crystal & space group & system & method & result \\
\hline
Pd8B3C & P422 & - & SevenNet-l3i5 (machine-learned potential) & energy of formation 0.1 eV/atom \\
Rb2SiP2 & Ibam & with the lattice vectors of K2SiP2 & PBEsol & lowest optical phonon at the zone centre (negative if imaginary) 60.71 cm⁻¹; mean electronic relative permittivity 5.841; long-wavelength refractive index (mean over directions) 2.417 \\
Cu2As & P4/nmm & - & PBEsol & density of states within about 0.2 eV of the Fermi level 0.326 states/eV per atom; Drude plasma energy (mean over directions) 6.326 eV; Drude plasma energy (in the basal plane) 6.695 eV; Drude plasma energy (along c) 5.512 eV; resistivity times mean free path, ρλ (mean over directions) 10.26 10⁻¹⁶ Ω m²; resistivity times mean free path, ρλ (in the basal plane) 9.467 10⁻¹⁶ Ω m² \\
Rh10SnPb & C2/m & - & r2SCAN+SOC & volume 15 Å³/atom \\
SnPS3 & R-3 & -1% [11-20] uniaxial strain & r2SCAN+rVV10 & calculated band gap 1.6 eV \\
HgGeSb2 & R-3m & - & LAK & calculated band gap 0.0 eV \\
FeAlH6 & R-3 & - & PBEsol+SOC & net moment 0.1 μB/atom \\
CoZnSi & P21/m & - & r2SCAN & density of states within about 0.2 eV of the Fermi level 0.415 states/eV per atom; Drude plasma energy (mean over directions) 3.796 eV; resistivity times mean free path, ρλ (mean over directions) 15.13 10⁻¹⁶ Ω m² \\